DFT results

Re$_2$O$_5$(SO$_4$)$_2$ in Pba2 by r2SCAN+rVV10 → electrons per atom (filled shells, Re 5d) 3.9, band centre from the valence band top (filled shells, Re 5d) -4.75 eV, electrons per atom (filled shells, S 3p) 1.2, band centre from the valence band top (filled shells, S 3p) -6.00 eV, electrons per atom (filled shells, O 2p) 4.7, band centre from the valence band top (filled shells, O 2p) -2.73 eV